cubic BaSnO3 (space group Pm-3m), temperature: 300, grain: 20
functional: Boltzmann equation in the hybrid HSE06
orientationally averaged κph at T = 300 K from the BTE with HSE06 force constants: 7.97 W m-1 K-1
smallest eigenvalue of κ_lat (HSE06, phonon BTE, T = 300 K): 7.97 W m-1 K-1
max/min LTC anisotropy at 300 K (DFT-HSE06 + BTE): 1.00
HSE06-BTE average phonon linewidth normalized by frequency at 300 K: 2.39 %
ratio of coherences' conductivity κC to total lattice thermal conductivity at 300 K (Boltzmann equation, HSE06): 3.66 %
orientation-averaged phonon thermal conductivity at 300 K for a crystallite size of 20 nm, calculated with the HSE06 hybrid functional: 4.3 W m-1 K-1
experimental value: thermal conductivity 9.7 W/(m K) (cubic, ceramic, 298 K, about 95% dense, laser flash)

MgGeTeO6 (space group P4_2nm), temperature: 300
functional: Boltzmann equation in the hybrid HSE06
orientationally averaged κph at T = 300 K from the BTE with HSE06 force constants: 23.73 W m-1 K-1
smallest eigenvalue of κ_lat (HSE06, phonon BTE, T = 300 K): 22.06 W m-1 K-1
max/min LTC anisotropy at 300 K (DFT-HSE06 + BTE): 1.23
HSE06-BTE average phonon linewidth normalized by frequency at 300 K: 0.83 %
ratio of coherences' conductivity κC to total lattice thermal conductivity at 300 K (Boltzmann equation, HSE06): 1.45 %

Ba2CaBi2 (space group Pnma), temperature: 300
functional: Boltzmann equation in the hybrid HSE06
orientationally averaged κph at T = 300 K from the BTE with HSE06 force constants: 0.36 W m-1 K-1
smallest eigenvalue of κ_lat (HSE06, phonon BTE, T = 300 K): 0.29 W m-1 K-1
max/min LTC anisotropy at 300 K (DFT-HSE06 + BTE): 1.60
HSE06-BTE average phonon linewidth normalized by frequency at 300 K: 4.40 %
ratio of coherences' conductivity κC to total lattice thermal conductivity at 300 K (Boltzmann equation, HSE06): 32.00 %

MgIn2P12N22 (space group Pm), temperature: 300
functional: Boltzmann equation in the hybrid HSE06
orientationally averaged κph at T = 300 K from the BTE with HSE06 force constants: 20.73 W m-1 K-1
HSE06-BTE average phonon linewidth normalized by frequency at 300 K: 0.57 %
ratio of coherences' conductivity κC to total lattice thermal conductivity at 300 K (Boltzmann equation, HSE06): 1.35 %

dolomite-type MgSn(BO3)2, temperature: 300, grain: 20
functional: Boltzmann equation in the hybrid HSE06
orientationally averaged κph at T = 300 K from the BTE with HSE06 force constants: 14.29 W m-1 K-1
smallest eigenvalue of κ_lat (HSE06, phonon BTE, T = 300 K): 10.93 W m-1 K-1
max/min LTC anisotropy at 300 K (DFT-HSE06 + BTE): 1.46
HSE06-BTE average phonon linewidth normalized by frequency at 300 K: 0.85 %
ratio of coherences' conductivity κC to total lattice thermal conductivity at 300 K (Boltzmann equation, HSE06): 1.80 %
orientation-averaged phonon thermal conductivity at 300 K for a crystallite size of 20 nm, calculated with the HSE06 hybrid functional: 5 W m-1 K-1

In6WO12 (space group R-3), temperature: 300
functional: Boltzmann equation in the hybrid HSE06
orientationally averaged κph at T = 300 K from the BTE with HSE06 force constants: 3.07 W m-1 K-1
smallest eigenvalue of κ_lat (HSE06, phonon BTE, T = 300 K): 2.88 W m-1 K-1
max/min LTC anisotropy at 300 K (DFT-HSE06 + BTE): 1.20
HSE06-BTE average phonon linewidth normalized by frequency at 300 K: 4.66 %
ratio of coherences' conductivity κC to total lattice thermal conductivity at 300 K (Boltzmann equation, HSE06): 23.53 %

LiCu2VS4 (space group P-42m), temperature: 300
functional: Boltzmann equation in the hybrid HSE06
orientationally averaged κph at T = 300 K from the BTE with HSE06 force constants: 6.44 W m-1 K-1
κL along the lowest-κL direction (HSE06, 300 K): 3.60 W m-1 K-1
lattice thermal conductivity anisotropy κ_max/κ_min at 300 K (HSE06): 2.2
average frequency-normalised phonon broadening at 300 K at the HSE06 level: 2.3 %
ratio of coherences' conductivity κC to total lattice thermal conductivity at 300 K (Boltzmann equation, HSE06): 1.37 %

SrV4O9 (space group P4/n), temperature: 300
functional: Boltzmann equation in the hybrid HSE06
remark: without scattering by spins
orientationally averaged κph at T = 300 K from the BTE with HSE06 force constants: 6.16 W m-1 K-1
smallest eigenvalue of κ_lat (HSE06, phonon BTE, T = 300 K): 2.94 W m-1 K-1
max/min LTC anisotropy at 300 K (DFT-HSE06 + BTE): 2.64

AgAl3Sb2Te2 (space group P-4m2), temperature: 300
functional: Boltzmann equation in the hybrid HSE06
orientationally averaged κph at T = 300 K from the BTE with HSE06 force constants: 4.19 W m-1 K-1
smallest eigenvalue of κ_lat (HSE06, phonon BTE, T = 300 K): 1.93 W m-1 K-1
max/min LTC anisotropy at 300 K (DFT-HSE06 + BTE): 2.75
HSE06-BTE average phonon linewidth normalized by frequency at 300 K: 1.36 %
ratio of coherences' conductivity κC to total lattice thermal conductivity at 300 K (Boltzmann equation, HSE06): 1.50 %

CsCrVO3F3 (space group Pnma), temperature: 300
functional: Boltzmann equation in the hybrid HSE06
remark: without scattering by spins
orientationally averaged κph at T = 300 K from the BTE with HSE06 force constants: 1.83 W m-1 K-1
smallest eigenvalue of κ_lat (HSE06, phonon BTE, T = 300 K): 1.58 W m-1 K-1
max/min LTC anisotropy at 300 K (DFT-HSE06 + BTE): 1.27

CuAu-ordered GaAlAs2, temperature: 300
functional: Boltzmann equation in the hybrid HSE06
orientationally averaged κph at T = 300 K from the BTE with HSE06 force constants: 43.04 W m-1 K-1
smallest eigenvalue of κ_lat (HSE06, phonon BTE, T = 300 K): 39.26 W m-1 K-1
max/min LTC anisotropy at 300 K (DFT-HSE06 + BTE): 1.14
HSE06-BTE average phonon linewidth normalized by frequency at 300 K: 0.33 %
ratio of coherences' conductivity κC to total lattice thermal conductivity at 300 K (Boltzmann equation, HSE06): 0.07 %
experimental value: Al0.5Ga0.5As (alloy, F-43m): thermal conductivity 11 W/(m K) (alloy)

MgCdS2 (space group P3m1), temperature: 300
functional: Boltzmann equation in the hybrid HSE06
orientationally averaged κph at T = 300 K from the BTE with HSE06 force constants: 10.30 W m-1 K-1
smallest eigenvalue of κ_lat (HSE06, phonon BTE, T = 300 K): 4.53 W m-1 K-1
max/min LTC anisotropy at 300 K (DFT-HSE06 + BTE): 2.91
HSE06-BTE average phonon linewidth normalized by frequency at 300 K: 0.82 %
ratio of coherences' conductivity κC to total lattice thermal conductivity at 300 K (Boltzmann equation, HSE06): 2.11 %

delafossite CuScO2 (space group R-3m), temperature: 300, grain: 20
functional: Boltzmann equation in the hybrid HSE06
orientationally averaged κph at T = 300 K from the BTE with HSE06 force constants: 32.30 W m-1 K-1
smallest eigenvalue of κ_lat (HSE06, phonon BTE, T = 300 K): 24.91 W m-1 K-1
max/min LTC anisotropy at 300 K (DFT-HSE06 + BTE): 1.89
HSE06-BTE average phonon linewidth normalized by frequency at 300 K: 1.18 %
ratio of coherences' conductivity κC to total lattice thermal conductivity at 300 K (Boltzmann equation, HSE06): 0.46 %
orientation-averaged phonon thermal conductivity at 300 K for a crystallite size of 20 nm, calculated with the HSE06 hybrid functional: 8.6 W m-1 K-1

Na2LaAg(BO3)2 (space group P2_1/c), temperature: 300
functional: Boltzmann equation in the hybrid HSE06
orientationally averaged κph at T = 300 K from the BTE with HSE06 force constants: 0.86 W m-1 K-1
smallest eigenvalue of κ_lat (HSE06, phonon BTE, T = 300 K): 0.74 W m-1 K-1
max/min LTC anisotropy at 300 K (DFT-HSE06 + BTE): 1.27
HSE06-BTE average phonon linewidth normalized by frequency at 300 K: 6.38 %
ratio of coherences' conductivity κC to total lattice thermal conductivity at 300 K (Boltzmann equation, HSE06): 51.23 %

Ba2TiO4 (space group P2_1/c), temperature: 300
functional: Boltzmann equation in the hybrid HSE06
orientationally averaged κph at T = 300 K from the BTE with HSE06 force constants: 1.10 W m-1 K-1
smallest eigenvalue of κ_lat (HSE06, phonon BTE, T = 300 K): 0.96 W m-1 K-1
max/min LTC anisotropy at 300 K (DFT-HSE06 + BTE): 1.39
HSE06-BTE average phonon linewidth normalized by frequency at 300 K: 5.74 %
ratio of coherences' conductivity κC to total lattice thermal conductivity at 300 K (Boltzmann equation, HSE06): 34.58 %

delafossite CuRhO2, temperature: 300
functional: Boltzmann equation in the hybrid HSE06
orientationally averaged κph at T = 300 K from the BTE with HSE06 force constants: 111.97 W m-1 K-1
smallest eigenvalue of κ_lat (HSE06, phonon BTE, T = 300 K): 101.16 W m-1 K-1
max/min LTC anisotropy at 300 K (DFT-HSE06 + BTE): 1.16
HSE06-BTE average phonon linewidth normalized by frequency at 300 K: 0.32 %
ratio of coherences' conductivity κC to total lattice thermal conductivity at 300 K (Boltzmann equation, HSE06): 0.07 %